DFT results

Task: estimate the r²SCAN result for NiPdAuIn (#216).
Answer: mean Bader charge (Ni) 0.06 e, mean Bader charge (Pd) -0.31 e, mean Bader charge (Au) -0.48 e and mean Bader charge (In) 0.72 e